Simulation summary

We ran r²SCAN+rVV10 on layered hexagonal AlN co-doped with 4.17 cat% Be and 4.17 cat% Ti, held flat (stress-free, one quasi-random Al44Be2Ti2N48 cell) and found that its volume/cation is 19.37 Å³ and its axial ratio c/a is 1.266. We ran r²SCAN+rVV10 on polar orthorhombic (space group No. 29) HfO2 co-substituted with Y (12.5% of cation sites) and Ti (6.25% of cation sites) plus compensating O-site vacancies (3.12% of O sites) (stress-free, one quasi-random Hf26Y4Ti2O62 cell, uniform polarization reversal with the polar and spacer layers swapping roles) (remark: the polar phase is strongly distorted) and found that its transition-state cell volume normalised by the number of cation sites is 33.67 Å³ and its calculated Eg (at the transition state) is 3.4 eV. When Gd-doped polar orthorhombic HfO2 (Pca2₁) with Gd on 6.25% of cation sites and charge-compensating vacancies on 1.56% of O sites ((001) film at -1% biaxial strain, one quasi-random Hf30Gd2O63 cell, lowest unconstrained path found for polarization reversal in 32 formula units) is calculated with r²SCAN+rVV10 (remark: 4f levels left out), the transition-state cell volume normalised by the number of cation sites is 33.22 Å³ and the calculated Eg (at the transition state) is 4.1 eV. We ran r²SCAN+rVV10 on Ga-doped polar orthorhombic ZrO2 (Pca2₁) with Ga on 6.25% of cation sites and charge-compensating vacancies on 1.56% of O sites ((111) film at -1% biaxial strain, one quasi-random Zr30Ga2O63 cell, uniform polarization reversal with oxygen crossing the cation planes, through Pbcm) (remark: the polar phase is strongly distorted) and found that its transition-state cell volume normalised by the number of cation sites is 32.79 Å³ and its calculated Eg (at the transition state) is 3.8 eV. When the wurtzite polymorph of Al0.75Sc0.25N with As substituting for 4.17 of every 100 anions (stress-free, one quasi-random Al36Sc12N46As2 cell, uniform polarization reversal through the layered hexagonal structure) is calculated with r²SCAN+rVV10, the transition-state cell volume normalised by the number of cation sites is 22.11 Å³, the c/a (TS) is 1.275 and the calculated Eg (at the transition state) is 1.7 eV. We ran r²SCAN+rVV10 on antipolar orthorhombic Pbca Hf0.75Zr0.25O2 with 6.25% uncompensated O vacancies on the O sites (stress-free, one quasi-random Hf24Zr8O60 cell) and found that its volume/cation is 32.83 Å³. When Sc,H-codoped polar orthorhombic ZrO2 (Pca2₁) with Sc on 3.12% of cation sites and H on 1.56% of anion sites (stress-free, one quasi-random Zr31ScO63H cell, lowest unconstrained path found for polarization reversal in 32 formula units) is calculated with r²SCAN+rVV10, the transition-state cell volume normalised by the number of cation sites is 33.90 Å³ and the calculated Eg (at the transition state) is 4.5 eV.